According to DFT (PBEsol), Ni4Sn5Ge3 (No. 215) has a B0 of 105 GPa. According to PET-OMat-S (machine-learned potential), BeCd3Te3S (No. 8) has a B0 of 43 GPa.